Simulation summary

kesterite Ag2ZnSnS4 (pressurized to 2 GPa) was studied in r²SCAN (remark: without LO-TO splitting), where its ω_max(Γ) equals 353 cm^-1.